Compound & Space group & Theory & Im ε_inter at ħω = 0.5 eV & Im ε_inter at ħω = 0.75 eV & Im ε_inter at ħω = 1 eV & Im ε_inter at ħω = 1.25 eV & Im ε_inter at ħω = 1.5 eV & Im ε_inter at ħω = 2 eV \\
\hline
In4Rh2Sc3 & P-6 & r2SCAN & 63 & 25 & 22 & 25 & 23 & 20 \\